First-principles data

the gas-phase ligand exchange Rh(Me-amd)(CO)2 + Zn(C2H5)2 → Rh(C2H5)(CO)2 + Zn(Me-amd)(C2H5), Me-amd: N,N'-dimethylacetamidinate
functional: ωB97X-D3(BJ)
S(products) − S(reactants) at 298 K and 1 bar: 0.3 J/(mol K)
ZPE correction to ΔH_rxn: -3.8 kJ mol⁻¹

gas-phase oxygen transfer Rh(EtCp) + N2O → RhO(EtCp) + N2
functional: ωB97X-D3(BJ)
S(products) − S(reactants) at 298 K and 1 bar: -20.0 J/(mol K)
ZPE correction to ΔH_rxn: -2.2 kJ mol⁻¹